First-principles data

Calculations on Y2OI2 (space group C2/m) with r2SCAN+D3(BJ) yield a theoretical band-gap energy of 0.00 eV. With DFT (PBEsol), we obtain for Lu_{Ir} in A15 Nb3Ir (25% Lu-doped) a near-Fermi-level density of states (DOS, window half-width ≈ 0.4 eV) of 0.876 states/eV per atom. Calculations on Sr_{K} in KYRuH6 (space group F-43m) (1 out of 8) with PET-OMat-S (machine-learned potential) yield a ΔE_sub of -1.69 eV. With r2SCAN meta-GGA, we obtain for K4PdP2S8 (space group P-1) a theoretical width of the largest electronic gap close to EF of 1.939 eV and a theoretical energy gap between occupied and unoccupied states of 1.939 eV. With HSE06 hybrid DFT, we obtain for Mn4FeAl5(110) surface (space group P4/mmm) (7.9-Å-thick slab) a theoretical band-gap energy of 0.00 eV. Calculations on CoPS(010) surface (space group P21/c) (13.4-Å-thick slab) with HSE06 hybrid DFT yield a theoretical band-gap energy of 0.87 eV. When bulk CoPS (pyrite-type derivative, tetragonal) is measured, the band gap is 0.4 eV (298 K). Calculations on Cd_{Ga} (4-fold site) in Ga2Al4N3P3 (space group Cm) (1 out of 4) with r2SCAN meta-GGA (remark: doubtful) yield a ΔE_sub of 1.66 eV. With HSE06 hybrid DFT, we obtain for Rb2SnZn2Te4(010) surface (space group C2/m) (6.7-Å-thick slab) a theoretical smallest valence-to-conduction band gap at the same k-point of 1.767 eV. Calculations on V2TiMoO8(010) surface (space group Cmm2) (9.9-Å-thick slab) with HSE06 hybrid DFT yield a net spin moment of 0.28 Bohr magnetons per atom. Calculations on Mg4Zr5(100) surface (space group I4/mmm) (4.7-Å-thick slab) with HSE06 hybrid DFT yield a work function of 3.40 eV. With DFT (PBEsol), we obtain for MoPt3 (space group I4/mmm) a near-Fermi-level density of states (DOS, window half-width ≈ 0.2 eV) of 0.779 states/eV per atom and an average band velocity magnitude at EF of 4.238 10⁵ m/s. With HSEsol, we obtain for the (100) surface of Zr3Ta2C5 (space group C2/m) (14.0 Å film) (remark: doubtful: it includes the strain energy of another functional's geometry) an E_surf of 4.64 J/m². Calculations on neutral V_{Ge} (9-fold site) in TiTaGe (space group P31m) (calculated in a cell of 27 atoms) with r2SCAN meta-GGA yield a near-Fermi-level density of states (DOS, window half-width ≈ 0.4 eV) of 0.577 states/eV per atom. With HSE06 hybrid DFT, we obtain for a neutral N interstitial in YPt2Al3 (space group P-3m1) (54-atom cell) a near-Fermi-level density of states (DOS, window half-width ≈ 0.4 eV) of 0.276 states/eV per atom. Calculations on Sb_{Bi} (site 2 of 3) in Bi2Te (space group P-3m1) (1 out of 24) with r2SCAN0 yield a theoretical energy gap between occupied and unoccupied states of 0.160 eV. With B3PW91, we obtain for neutral Ca_{i} in BaCa3Se4 (space group P63/mmc) (calculated in a cell of 48 atoms) (remark: doubtful: the moment doesn't fit the electron count, so bands are partly filled on this k-mesh) a theoretical width of the largest electronic gap close to EF of 1.497 eV, a theoretical energy gap between occupied and unoccupied states of 0.000 eV, a net spin magnetization integrated over the cell of 1.5 μ_B and a largest on-site spin moment of 0.079 μ_B.